Computed values

## dicalcium nitride hydride (Fd3̄m), at 300 K
r2SCAN meta-GGA results
frequency at which the normalised accumulated lattice thermal conductivity for 100 nm crystallites reaches 50%: 95 1/cm
frequency at which the normalised accumulated lattice thermal conductivity for 100 nm crystallites reaches 90%: 254 1/cm

## Ba₂NbO(PO₄)₂F (P2₁)
r2SCAN meta-GGA results
elastic constant C11: 99.8 GPa
elastic constant C12: 23.5 GPa
elastic constant C13: 31.3 GPa
elastic constant C22: 71.1 GPa
elastic constant C23: 26.5 GPa
elastic constant C33: 100 GPa